Compound, System, Theory, Remark, Result
Si(nPr)Cl3 adsorbed on bare Co(0001), 1.19 intact molecules per nm², rev-vdW-DF2, "at best metastable, as a reacted form is lower in r2SCAN+rVV10", shortest bond from adsorbate Cl to surface Co 2.67 Å
SiCl2F2 adsorbed on Co/Si-terminated CoSi(100), -, rev-vdW-DF2, "an adsorbed state has a lower form, perhaps behind a barrier", shortest bond from adsorbate Cl to surface Co 2.46 Å; F-Si bond length within the adsorbate 1.58 Å; longest Si-Cl bond length within the adsorbate 2.05 Å